DFT results

alpha-cristobalite SiO2 (101) surface carrying 4.9 × 10¹⁴ single silanols/cm², band of the bend of OH bonded to Hf and Si (mixed with the O-C stretch of CH3 bonded to O; one mode per cell) at the reacting site after the step O-Hf(OMe)3* + H2S → O-Hf(OMe)2(SH)* + MeOH (earlier: Hf(OMe)4 monomer binds at O-H and loses OMe as MeOH), lateral cell size 1.6 nm² by DFT (PBEsol) (remark: not checked against measurements; the product may have lower forms; rough, from few k-points) => infrared intensity per cell, sum of the two in-plane polarizations 96 km/mol